Computed values

| Compound | Case | Functional | Remark | Result |
|---|---|---|---|---|
| H-covered Si(001)-(2×1) with rebonded SB step edges, apart from the reacting sites | reaction SiH2Cl2(g) → SiHCl2* + H* (dissociative adsorption) at two neighbouring rebonded atoms at a step's foot (bare Si and bare Si), in-plane supercell area 4.73 nm² | r²SCAN+rVV10 | - | zero-point correction to the activation barrier (from the adsorbed state) -0.04 eV; zero-point correction to the transition-state energy (relative to the separated reactants) -0.04 eV; zero-point correction to the adsorption energy before reaction 0.00 eV; zero-point correction to the reaction energy (from the separated reactants to the product) 0.02 eV |
| amorphous SiO2 with 4.1 OH per nm² | reaction O-Si(OEt)3* + H2O → O-Si(OH)(OEt)2* + EtOH (co-reactant's ligand exchange; following O-H* + Si(OEt)4 → O-Si(OEt)3* + EtOH; the grafted Si is bonded to one O of the surface), 1.45 nm² cell | r²SCAN+rVV10 | one patch of a glass that a learned potential made | zero-point correction to the activation barrier (from the adsorbed state) -0.06 eV; zero-point correction to the transition-state energy (relative to the separated reactants) 0.03 eV; zero-point correction to the adsorption energy before reaction 0.09 eV; zero-point correction to the reaction energy (from the separated reactants to the separated products) 0.05 eV |